DFT results

r2SCAN predicts that Y3RuZn (space group Fmmm) has a number of electrons in occupied 4d states per Y atom of 2.1, a normalized first moment of the occupied Y 4d projected density of states about E_F of -1.68 eV, a number of electrons in occupied 4d states per Ru atom of 7.5, a normalized first moment of the occupied Ru 4d projected density of states about E_F of -2.01 eV, a number of electrons in occupied 3d states per Zn atom of 9.9 and a normalized first moment of the occupied Zn 3d projected density of states about E_F of -7.12 eV.
r2SCAN gives Mg2Ni2In intermetallic (space group C2/c) an imaginary part of the dielectric constant due to interband transitions at 3 eV of 15 and an imaginary part of the dielectric constant due to interband transitions at 5 eV of 4.8.